Simulation summary

With r2SCAN+rVV10, we obtain for C₈H₅F (P2₁) a hole mass (at 3° from the normal to the bc plane) of 2.1 m_e, a hole mass (along b) of 5.7 m_e and a hole mass (at 3° from c) of 17 m_e.
With r²SCAN, we obtain for La₂AuZn₇ (P-4m2) an electrons per atom (filled shells, La 5d) of 2.8, a band centre from the Fermi level (filled shells, La 5d) of -1.94 eV, an electrons per atom (filled shells, La 4f) of 0.2, a band centre from the Fermi level (filled shells, La 4f) of -1.47 eV, an electrons per atom (filled shells, Au 5d) of 9.7 and a band centre from the Fermi level (filled shells, Au 5d) of -4.85 eV.
Calculations on Ti₂TaAuC (P4/mmm) with r²SCAN yield a site moments (Ti) of 0.23 μB, a site moments (Ta) of 0.10 μB and a site moments (Au) of 0.04 μB.
Calculations on C₁₄H₂₂Cu₃O₁₆S₂ (P-1) with r2SCAN+rVV10 yield an electrons per atom (filled shells, O 2p) of 4.9, a band centre from the valence band top (filled shells, O 2p) of -4.52 eV, an electrons per atom (filled shells, S 3p) of 1.4 and a band centre from the valence band top (filled shells, S 3p) of -7.43 eV.
Calculations on Cu2O(SeO4) (C2/m) with r2SCAN shifted to the HSE06 gap yield a refractive index at long wavelengths of 1.98, an electronic permittivity of 3.91, a refractive index at 589 nm of 2.07, a birefringence at long wavelengths of 0.117, a birefringence at 589 nm of 0.140 and a Abbe number of 13.
With HSE06, we obtain for Cs₂NbI₅Br (I4mm) a theoretical band gap of 1.33 eV.
With r²SCAN, we obtain for La₅Ru₂Pt (I4/mcm) a permittivity at 633 nm (ε1) of -4.8 and a permittivity at 633 nm (ε2) of 24.
With r²SCAN, we obtain for FrIF₆ (R-3) a formation energy of -2.02 eV per atom.
Calculations on V₄W₃Mo₄ (C2/m) with r²SCAN yield a states at the Fermi level per eV per atom of its element (V 3d) of 0.62, a states at the Fermi level per eV per atom of its element (W 5d) of 0.29 and a states at the Fermi level per eV per atom of its element (Mo 4d) of 0.30.
Calculations on Ba₃NiC₄ (C2/m) with r²SCAN yield an elastic constant (C44) of 22.8 GPa, an elastic constant (C55) of 28.7 GPa, an elastic constant (C66) of 9.9 GPa, an elastic constant (C15) of -23.2 GPa, an elastic constant (C25) of 12.6 GPa and an elastic constant (C35) of 10.7 GPa.
Calculations on Mg₃Rh₂Ga₄ (C2/m) with r²SCAN yield a field gradient Vzz (Rh) of 2.68 ×10²¹ V/m² and a field gradient's asymmetry (Rh) of 0.69.
With r²SCAN, we obtain for Sc4MgCo3 (P4/mmm) a reflectance (450 nm) of 50 %, a reflectance (550 nm) of 47 %, a reflectance (633 nm) of 46 % and a reflectance (650 nm) of 46 %.
Calculations on Bi2MnSe4 (C2/m) with r2SCAN+rVV10 shifted to the HSE06 gap yield a theoretical onset above band gap of 0.39 eV, an onset of direct absorption at 10 per μm of 2.08 eV, a direct absorption at 589 nm of 11 per μm and an efficiency of an ideal solar cell 0.5 μm thick by direct absorption of 19.8 %.
With r²SCAN, we obtain for BaAgPuO₅ (C2/c) a hole mass (at 7° from [101]) of 2.6 m_e, a hole mass (along b) of 5.6 m_e and a hole mass (at 9° from [10−1]) of 6.2 m_e.
With r²SCAN, we obtain for RbLaCu₂F₈ (I422) a formation energy of -2.91 eV per atom.
With r2SCAN+rVV10, we obtain for CaY₂Te₄ (Imma) a bulk over shear modulus of 1.50, a longitudinal sound speed of 3.75 km/s, a transverse sound speed of 2.22 km/s, a mean sound speed of 2.46 km/s, a Debye temperature of 226 K and a minimum lattice thermal conductivity of 0.43 W/(m K).
With r²SCAN, we obtain for In2SiClF5 (I4mm) a formation energy of -2.47 eV per atom.
Calculations on Li₅Fe₅Si₇O₂₄ (P1) with r2SCAN+U yield a shear modulus of 27.6 GPa, a Young's modulus of 70.8 GPa, a Poisson ratio of 0.28, a density of 2.65 g/cm³, a hydrostatic bulk modulus of 53.8 GPa and a universal anisotropy index of 0.65.
Calculations on Ba₂AgSb₃ (Fmmm) with r2SCAN+rVV10 yield a formation energy of -0.82 eV per atom.
With HSE06, we obtain for LiBrF₄ (I-4) a theoretical band gap of 5.19 eV.
Calculations on RbNaAsS3 (C2/m) with r2SCAN with spin–orbit coupling yield a valence spin splitting of 0.00 meV, a valence spin splitting coefficient α of 0.00 eV Å, a conduction spin splitting of 0.00 meV and a conduction spin splitting coefficient α of 0.00 eV Å.
With r²SCAN, we obtain for Ta₂Fe₇ (Fmmm) a states at Fermi level with spin-orbit coupling of 0.51 per eV per atom and a cohesive energy with spin-orbit coupling of 5.29 eV/atom.
Calculations on SrLa₃Cr₄O₁₂ (Cm) with r2SCAN+U yield a field gradient Vzz (Sr) of -3.80 ×10²¹ V/m², a field gradient's asymmetry (Sr) of 0.07, a quadrupole coupling size (Sr) of 28.0 MHz and a highest NQR line (Sr) of 4.67 MHz.
With r2SCAN+U, we obtain for PbCuTe2O7 (Pbcm) a net magnetic moment of 0.00 μB per atom.